Simulation summary

According to DFT (r2SCAN), cuprite Cu₂O has a formation energy from the elements of -0.49 eV atom⁻¹. When Cu2O (Pn-3m) is measured, the formation enthalpy is -168.6 kJ/mol (cubic). At the DFT (r2SCAN) level, Na4Pd2O [P4/nmm] shows a formation energy from the elements of -0.57 eV atom⁻¹. At the DFT (r2SCAN) level, CaMgN₂ [R3̄m, rhombohedral] shows a formation energy from the elements of -0.80 eV atom⁻¹. At the DFT (r2SCAN) level, AuBa₂LaO₆ [Pc, monoclinic] shows a formation energy from the elements of -2.23 eV atom⁻¹. At the DFT (r2SCAN) level, GeMoZr [Cmce, orthorhombic] shows a formation energy from the elements of -0.61 eV atom⁻¹. At the DFT (r2SCAN) level, Al₂B₂GeO₁₂Zr₂ [C2, monoclinic] shows a formation energy from the elements of -2.95 eV atom⁻¹. At the r2SCAN+rVV10 level, N₂YZr [P6₃/mmc, hexagonal] shows a formation energy from the elements of -1.97 eV atom⁻¹. At the r2SCAN+rVV10 level, Sb3AsO6 [R-3m] shows a formation energy from the elements of -1.41 eV atom⁻¹.